Simulation summary

compound	symmetry	expt.	method	result
Fe₁₉Si₁₂O₄₈	P1̄, triclinic	-	r²SCAN	mass density 4.19 g/cm^3; formation energy with respect to competing phases 88 meV per atom; cohesive energy (E_coh) 5.72 eV atom⁻¹
Mg₄Ag₅Cd	P4/mmm, tetragonal	-	r²SCAN	mass density 6.88 g/cm^3; formation energy with respect to competing phases 2 meV per atom; cohesive energy (E_coh) 2.41 eV atom⁻¹; D(E_F) 0.27 per eV per atom
MgAl2Se2S2	R-3m	-	r²SCAN	mass density 3.16 g/cm^3; formation energy with respect to competing phases 84 meV per atom; cohesive energy (E_coh) 4.04 eV atom⁻¹
Cs₂Te	Pnma, orthorhombic	density = 4.3 g/cm³ (pycnometric)	r2SCAN+rVV10	mass density 4.48 g/cm^3; formation energy with respect to competing phases -164 meV per atom; cohesive energy (E_coh) 2.61 eV atom⁻¹